compound, case, theory, remark, result
amorphous HfO₂ surface at a coverage of 6.7 OH per nm², "surface O atom (bonded to 2 H and Hf; donating an H bond to Cl, donating an H bond to O; 0.1 Å below the adsorbate-free surface's top heavy atom) beside intact adsorbed ZrCl4, adsorption density 0.84 nm⁻²", r²SCAN ΔSCF on r²SCAN+rVV10 geometries, "its lab check passed, but had no case like this; one small patch, and a learned potential made the glass; a bond of the surface opens", "O 1s binding energy (referenced to the vacuum level of the adsorbate-free surface, calibrated to one measured line) 538.20 eV; O 1s binding energy shift relative to the substrate peak 3.85 eV; initial-state contribution to the substrate-referenced oxygen 1s binding-energy shift 2.02 eV; final-state (screening) contribution to the O 1s binding energy shift from the substrate line 1.83 eV"
"SiO₂(101) (α-cristobalite, single SiOH: 4.9 nm⁻²)", "O atom (in Cl2H2MoNO; bonded to Mo) of the adsorbed product of the step O-MoOCl3* + NH3 → O-MoOCl2(NH2)* + HCl (earlier: MoOCl4 binds at O-H and loses Cl as HCl), adsorption density 0.61 nm⁻²", PBEsol ΔSCF on r²SCAN+rVV10 geometries, "its lab check passed, but had no case like this; the product may have lower forms", "O 1s binding energy (referenced to the vacuum level of the adsorbate-free surface, calibrated to one measured line) 538.06 eV; O 1s binding energy shift relative to the substrate peak 0.12 eV"
bare α-Al2O3(0001), "surface O atom (bonded to 3 Al, and to Si of the adsorbate; level with the adsorbate-free surface's top heavy atom) beside reacted SiH3Cl (split into SiH3 (on O) and Cl (on Al)), coverage 0.73 per nm²", PBEsol ΔSCF on r²SCAN+rVV10 geometries, "its lab check passed, but had no case like this; other products may be lower", "O 1s binding energy (referenced to the vacuum level of the adsorbate-free surface, calibrated to one measured line) 537.31 eV; O 1s binding energy shift relative to the substrate peak 1.85 eV"
clean m-ZrO₂(1̄11), "surface O atom (bonded to 3 Zr, and to Hf of the adsorbate; 0.5 Å below the adsorbate-free surface's top heavy atom; one of 2 alike) beside the adsorbed product of the step Hf(NMe2)4 → Hf(NMe2)3* + NMe2*, adsorption density 0.75 nm⁻²", r²SCAN ΔSCF on r²SCAN+rVV10 geometries, "its lab check passed, but had no case like this; the product may have lower forms", "O 1s binding energy (referenced to the vacuum level of the adsorbate-free surface, calibrated to one measured line) 535.15 eV; O 1s binding energy shift relative to the substrate peak 0.00 eV; initial-state contribution to the substrate-referenced oxygen 1s binding-energy shift 0.03 eV; final-state (screening) contribution to the O 1s binding energy shift from the substrate line -0.03 eV"
0.5 ML O(3-fold hollow)/Mo(110)-(2×1), "surface O atom (bonded to 2 Mo, and to Hf of the adsorbate; 0.5 Å above the adsorbate-free surface's top heavy atom) beside the adsorbed product of the step HfCl4 → HfCl3* + Cl*, adsorption density 0.89 nm⁻²", PBEsol ΔSCF on r²SCAN+rVV10 geometries, "its lab check passed, but had no case like this; the product may have lower forms", O 1s core-level binding energy relative to EF (calibrated against one experimental peak) 530.64 eV
bare (0001)-oriented ruthenium surface, "O atom (bonded to H and C, and to Ru of the surface; donating an H bond to O) of intact adsorbed hexafluoroacetylacetone (enol), adsorption density 0.99 nm⁻²", RPBE ΔSCF on r²SCAN+rVV10 geometries, "its lab check passed, but had no case like this", O 1s core-level binding energy relative to EF (calibrated against one experimental peak) 532.33 eV
amorphous InGaZnO₄ surface at a coverage of 6.9 OH per nm², "surface O atom (bonded to Ga, and to Si of the adsorbate; 1.0 Å below the adsorbate-free surface's top heavy atom) beside reacted SiCl4 (split into Cl3Si (on O) and Cl (on Ga)), adsorption density 0.86 nm⁻²", r²SCAN ΔSCF on r²SCAN+rVV10 geometries, "its lab check passed, but had no case like this; one small patch, and a learned potential made the glass; the surface is metastable, as it has a lower form; other products may be lower", "O 1s binding energy (referenced to the vacuum level of the adsorbate-free surface, calibrated to one measured line) 536.30 eV; O 1s binding energy shift relative to the substrate peak 1.75 eV; initial-state contribution to the substrate-referenced oxygen 1s binding-energy shift 0.85 eV; final-state (screening) contribution to the O 1s binding energy shift from the substrate line 0.90 eV"